Within DFT-HSE06, an O vacancy near the interface of amorphous HfO2 on amorphous InGaZn4O7 (5.5 Å into the amorphous HfO2 from interface 2, at a site bonded to 4 Hf) (remark: one site in one model; shallow levels aren't counted; a nearby site is lower; a lower state of another sort isn't counted; a lower structure may be missing) is found to have a stable charge q between the valence and conduction band edges of a-InGaZn4O7 of 2 e. hafnium substituting for zinc near the interface of amorphous Al2O3 on amorphous InGaZn4O7 (d_int = 2.3 Å (in a-InGaZn4O7, from interface #1)) was studied in HISS (remark: one site in one model; shallow levels aren't counted), where its stable charge q between the valence and conduction band edges of a-InGaZn4O7 equals 2 e.